Simulation summary

HSE06 gives La2H5 in I41/amd a density of states within about 0.4 eV of the Fermi level of 0.131 states/eV per atom.

PBEsol gives the Au_Rh defect (site 1 of 3) in IrRh₅Pt₄ in P4/mmm, #123 (5% Au-doped) a density of states within about 0.4 eV of the Fermi level of 1.446 states/eV per atom.

HSE06 gives Ba₂SrFe₂SnO₉ in P3̄m1, #164 a density of states within about 0.4 eV of the Fermi level of 0.061 states/eV per atom, a spin polarisation near the Fermi level of 86.71 %, a highest zone-centre vibration of the computed cell of 739.3 cm⁻¹ and a largest spin moment on one atom of 3.703 μB.

HSE06 gives FeBi₂O₆ in P4₂/mnm, #136 a density of states within about 0.4 eV of the Fermi level of 0.148 states/eV per atom, a spin polarisation near the Fermi level of -53.20 % and a largest spin moment on one atom of 4.131 μB.

HSE06 gives Bi substituting for Nb in NbRu2Al in Fm-3m (1 in 8) a density of states within about 0.4 eV of the Fermi level of 0.023 states/eV per atom.

r2SCAN-L predicts that ordered Ta₀.₅Nb₀.₅As₀.₁₂₅P₀.₈₇₅ in Cm, #8 has a density of states within about 0.4 eV of the Fermi level of 0.210 states/eV per atom.

PBEsol+SOC gives EuIrAl₄Si₂ in P4/mmm, #123 a density of states within about 0.4 eV of the Fermi level of 0.592 states/eV per atom, a largest spin moment on one atom of 6.455 μB and a largest orbital moment on one atom, in size of 0.271 μB.

r2SCAN+rVV10 gives the Si_Ni× defect (next to 8 Ni and 4 Si) in Ni₅Ga₂Si in I4/mmm, #139 (32 atoms/cell) (remark: doubtful: the average over energy may be far from the value at the Fermi level itself, and can even change the other way) a density of states within about 0.4 eV of the Fermi level of 0.507 states/eV per atom.